{"compound": "gas-phase reaction ReO3Cl → ReO3 + Cl", "method": "CCSD(T)//PBE0-D3(BJ)", "bond dissociation enthalpy at 298 K [kJ/mol]": 397.8}
{"compound": "A-type lanthanum(III) oxide", "system": "Y_La center, most stable geometry for each charge state", "method": "DFT (r2SCAN)", "remark": "the supercell may bias an open shell's anisotropy; not checked against measurements", "lowest principal value of the elastic dipole (positive if it expands the crystal) (charge -1, Fermi level at the valence band top) [eV]": -4.4, "middle principal value of the elastic dipole (positive if it expands the crystal) (charge -1, Fermi level at the valence band top) [eV]": -1.9, "highest principal value of the elastic dipole (positive if it expands the crystal) (charge -1, Fermi level at the valence band top) [eV]": -1.6}
{"compound": "a stack of α-In2Se3-type In2S3 (fourfold side down), α-In2Se3-type In2S3 (fourfold side up) and α-In2Se3-type In2S3 (fourfold side down) (bottom to top) in AbBcA BaCcB CaAbC stacking", "system": "sites lettered from the bottom, anions in capitals", "method": "optB86b-vdW", "remark": "not checked against measurements", "calculated band gap [eV]": 0.8}
{"compound": "H-passivated InP(001) with a 2×2 reconstruction", "system": "reaction Ga(CH3)3(g) + H* → Ga(CH3)2* + CH4(g) (exchange with a surface group; the molecule's C atom bonds to the surface group's H atom, and the rest of the molecule stays on the surface) at a surface P atom, 1.39 nm² periodic cell with one H atom on every dimer", "method": "r2SCAN+rVV10", "remark": "not checked against measurements", "activation barrier (from the adsorbed state) [eV]": 0.96, "transition-state energy (relative to the separated reactants) [eV]": 0.00, "reverse barrier (from the adsorbed products) [eV]": 1.28}
{"compound": "gas-phase abstraction reaction of ScCl3 with SiH3 to give ScCl2 and SiH3Cl", "method": "ωB97M-V//ωB97X-D3(BJ)", "remark": "this method missed its lab check on activation energies; the saddle lies below the separated products", "activation enthalpy at 298 K (from separated reactants, doublet path) [kJ/mol]": -26.4}
{"compound": "Al0.75Sc0.25N (wurtzite), Y content 4.17% of cation sites", "system": "cell relaxed to zero stress, single Al34Sc12Y2N48 SQS, all units switched together via the layered hexagonal phase", "method": "r2SCAN+rVV10", "spontaneous polarization (half the charge switched along c) [μC/cm²]": 113.7, "mean travel of the anions relative to the cations [Å]": 1.088, "effective charge of an anion over its travel [e]": -3.00}
{"compound": "amorphous Ta2O5 film surface with an areal OH density of 4.7/nm²", "system": "reaction C5H7O2* + H* → Hacac at a full inhibitor layer of acetylacetone (enol) (bound by Hacac + OH* → C5H7O2* + H2O; 3.1 per nm²), 1.27 nm² supercell", "method": "optB88-vdW//r2SCAN+rVV10", "remark": "r2SCAN+rVV10 missed its lab check on layers' densities and losses; one patch of a glass that a learned potential made; other bonds change too; the gaseous product is hardly bound there; the slab has a lower form", "reaction energy (to the adsorbed products) [eV]": 1.16}
{"compound": "metallic rhodium", "space_group": "Fm-3m, no. 225", "system": "O_i center, most favorable position, O 4-fold coordinated by Rh", "method": "DFT (r2SCAN)", "shortest O-Rh distance [Å]": 1.92, "distance of O from the nearest ideal Rh site [Å]": 1.65}
{"compound": "reaction CH2CHO(g) → C2H3(g) + O(g)", "system": "parent molecule: vinoxy radical", "method": "r2SCAN-D4//ωB97X-D3(BJ)", "remark": "not checked against measurements", "bond dissociation energy at 0 K [eV]": 5.55}
{"compound": "a-InGaZnO4 (low density, 4.75 g/cc)", "system": "O atom (neighbours Ga at 1.78 Å (which has 4 O), Zn at 2.03 Å (4 O), In at 2.07 Å (4 O)), undefected host, quenched structure no. 3, broadening width 1 eV, energies corrected to reproduce the experimental peak in ZnO", "method": "LAK with a full core hole on r2SCAN geometries", "remark": "such values missed their lab check; a learned potential made the glass", "onset of the O K-edge absorption (where the cross-section reaches 0.25 Mb) [eV]": 531.73, "centroid of the O K-edge absorption (over 528 to 548 eV) [eV]": 538.60, "peak energy of the O K-edge absorption (1st of 3 peaks) [eV]": 533.5, "peak energy of the O K-edge absorption (2nd of 3 peaks) [eV]": 536.0, "peak energy of the O K-edge absorption (3rd of 3 peaks) [eV]": 544.2}
{"compound": "amorphous SiO2 with a methylated surface, used as a model of SiOCH, having 2.8 Si-CH3 and 1.4 OH per square nanometer", "system": "reaction Si(OH)(OtBu)3 → C12H27O4Si* + H* (by O-H scission, opening one of the surface's Si-O bonds; Si(OH)(OtBu)3 = tris(tert-butoxy)(hydroxy)silane), 1.45 nm² periodic slab, gas held at 10 Pa", "method": "transition-state theory on r2SCAN+rVV10", "remark": "this method missed its lab check on sticking probabilities; a lower path may exist; one patch of a glass that a learned potential made; the slab may have a lower form; with estimated vibrations", "log10 of the net rate per site in s⁻¹, ignoring competing reactions (150 °C)": -8.8, "log10 of the net rate per site in s⁻¹, ignoring competing reactions (250 °C)": -8.0, "log10 of the net rate per site in s⁻¹, ignoring competing reactions (350 °C)": -7.4, "log10 of the net rate per site in s⁻¹, ignoring competing reactions (450 °C)": -6.9}
{"compound": "the gas-phase dissociative electron attachment e⁻ + MoS → Mo + S⁻", "method": "B2GP-PLYP-D3(BJ)//ωB97X-D3(BJ)", "remark": "not checked against measurements", "thermochemical threshold energy at 0 K [eV]": 1.76}
{"compound": "gas-phase reaction Rh(acac)3 + H2 → RhH(acac)2 + Hacac", "system": "acac: acetylacetonato", "method": "transition-state theory on ωB97M(2)//PBE0-D3(BJ)", "remark": "not checked against measurements; oxidative addition wasn't searched", "log10 of the rate per molecule in s⁻¹ under 100 Pa of the co-reactant (200 °C)": -13.0, "log10 of the rate per molecule in s⁻¹ under 100 Pa of the co-reactant (300 °C)": -9.8, "log10 of the rate per molecule in s⁻¹ under 100 Pa of the co-reactant (400 °C)": -7.5}
{"compound": "amorphous In-Ga-O with In:Ga = 1:1", "system": "O atom (bonded to 2 In and 1 Ga at 1.84 to 2.16 Å), pristine, quenched model 1", "method": "DFT (r2SCAN)", "remark": "such values missed their lab check; a learned potential made the glass", "quadrupole coupling C_Q of ¹⁷O [MHz]": 3.91, "field-gradient asymmetry η": 0.89}
{"compound": "electron-attachment-induced fragmentation of vapor-phase SiH2(NH2) into SiH(NH2)⁻ and neutral H", "method": "PBE0-D3(BJ)//ωB97X-D3(BJ)", "remark": "not checked against measurements", "thermochemical threshold energy at 0 K [eV]": 2.19}
{"compound": "gas-phase dissociative electron attachment e⁻ + Rh(Me-amd)(cod) → Rh(cod) + Me-amd⁻", "system": "Me-amd: N,N'-dimethylacetamidinato, cod: 1,5-cyclooctadiene", "method": "PBE0-D3(BJ)//ωB97X-D3(BJ)", "remark": "not checked against measurements", "thermochemical threshold energy at 0 K [eV]": 2.16}